Computed values

1. Ca5Pd6P6 (Pmma): DFT (r2SCAN) mean atoms-in-molecules (AIM) basin volume for Ca 13.2 Å3, mean atoms-in-molecules (AIM) basin volume for Pd 21.0 Å3, mean atoms-in-molecules (AIM) basin volume for P 21.3 Å3
2. KNpH₂Br₈ (P-1): r2SCAN+rVV10 mean atoms-in-molecules (AIM) basin volume for K 23.2 Å3, mean atoms-in-molecules (AIM) basin volume for Np 18.3 Å3, mean atoms-in-molecules (AIM) basin volume for H 5.2 Å3, mean atoms-in-molecules (AIM) basin volume for Br 39.7 Å3
3. La₂Mn₂Se₅ (Ima2): r2SCAN+rVV10 mean atoms-in-molecules (AIM) basin volume for La 22.6 Å3, mean atoms-in-molecules (AIM) basin volume for Mn 13.3 Å3, mean atoms-in-molecules (AIM) basin volume for Se 33.2 Å3
4. La2Cu2O5 (Pbam): DFT (r2SCAN) mean atoms-in-molecules (AIM) basin volume for La 17.4 Å3, mean atoms-in-molecules (AIM) basin volume for Cu 9.5 Å3, mean atoms-in-molecules (AIM) basin volume for O 11.6 Å3